Calculated properties

Ag6SnSO8 (I41/amd), +2% biaxial strain in the (110) plane | r2SCAN meta-GGA | strain perpendicular to the (110) plane: -2.334 %
tetragonal intermetallic Au3Mg4 (I4/mmm), +3.6% biaxial strain in the (110) plane | r2SCAN meta-GGA | strain perpendicular to the (110) plane: -1.880 %